Computed values

With HSE06 ΔSCF on r2SCAN+rVV10 geometries, we obtain for a C atom (in C9H17N2Zr; bonded to 3 H and N; one of 4 alike) of the adsorbed product of the step O-H* + ZrCp(NMe2)3 → O-Zr(C5H5)(NMe2)2* + HNMe2 on hydroxylated m-HfO2(-111) with 2.3 terminal OH, 2.3 bridging OH and 2.3 H2O per nm² (coverage 0.76 per nm²) (remark: its lab check passed, but had no case like this; the product may have lower forms) a C 1s BE (vs. E_vac of the adsorbate-free surface, one-point calibration to experiment) of 290.06 eV. Calculations on a C atom (in C9H24N3Zr; bonded to 2 H, N and C; one of 3 alike) of the adsorbed product of the step N-H* + Zr(NEtMe)4 → N-Zr(NEtMe)3* + HNEtMe on (0001)-oriented β-Si3N4 with surface concentrations of 6.0 × 10¹⁴ NH2/cm² and 6.0 × 10¹⁴ NH/cm² (coverage 0.67 per nm²) with r2SCAN ΔSCF on r2SCAN+rVV10 geometries (remark: its lab check passed, but had no case like this; the product may have lower forms) yield a C 1s BE (vs. E_vac of the adsorbate-free surface, one-point calibration to experiment) of 289.42 eV. With r2SCAN ΔSCF on r2SCAN+rVV10 geometries, we obtain for a C atom (bonded to 3 H and Al) of intact adsorbed AlMeCl2 on p(2×2)-O/Ir(111) (0.25 ML, fcc hollow) (coverage 0.98 per nm²) (remark: its lab check passed, but had no case like this; at best metastable, as a reacted form is lower) a C 1s core-level binding energy relative to EF (calibrated against one experimental peak) of 282.72 eV.